{"compound": "corundum (Al2O3)", "system": "zinc at the aluminum position (Zn(Al)), energetically preferred configuration in each charge state", "method": "HSE", "remark": "the supercell may bias an open shell's anisotropy; it may have changed its form; not checked against measurements", "change in defect formation energy at +2% biaxial strain in the (001) plane for charge state +1, with the Fermi level at the VBM [meV]": -204, "change in defect formation energy at +1% strain under uniaxial stress along [100] for charge state +1, most favorable orientation, Fermi level at the VBM [meV]": -34}
{"compound": "wurtzite AlN", "system": "silicon at the aluminum position (Si(Al)), energetically preferred configuration in each charge state", "method": "HSE", "remark": "a charge isn't stable at this strain; not checked against measurements", "change in defect formation energy at +2% biaxial strain in the (001) plane for charge state -1, with the Fermi level at the VBM [meV]": -273}
{"compound": "CuAu-I ordered InGaAs2", "space_group": "P-4m2", "system": "vacancy of In, an ordered alloy, in its lowest form at each charge", "method": "HSE", "remark": "it may have changed its form; not checked against measurements", "change in defect formation energy at +2% biaxial strain in the (001) plane for charge state -1, with the Fermi level at the VBM [meV]": 343}
{"compound": "HfO2", "space_group": "Pca2_1", "system": "magnesium at the hafnium position complexed with silicon at the hafnium position (Mg(Hf)–Si(Hf)), energetically preferred configuration in each charge state", "method": "HSE", "remark": "it may have changed its form; not checked against measurements", "change in defect formation energy at +2% biaxial strain in the (001) plane for charge state -2, with the Fermi level at the VBM [meV]": -68}